DFT results

With r2SCAN+rVV10, we obtain for CsBi5Co6O17 in C2 a volume of 16 Å³/atom. Calculations on CsCl-type ScAl with r2SCAN meta-GGA yield a volume of 19 Å³/atom. Calculations on Sr3PtC2 in R3m with r2SCAN meta-GGA yield a volume of 25 Å³/atom. Calculations on MgFe5As6 in P21/m with r2SCAN meta-GGA yield a volume of 15 Å³/atom. Calculations on ZrTiMn3Ni in R3 with r2SCAN meta-GGA yield a volume of 15 Å³/atom. With r2SCAN+rVV10, we obtain for FeTa2Te6 in C2/m a volume of 26 Å³/atom. Calculations on Pa2ZnC2 in I4/mmm with r2SCAN meta-GGA yield a volume of 16 Å³/atom. Calculations on Fe2Co2Ge in R-3m with r2SCAN meta-GGA yield a volume of 12 Å³/atom.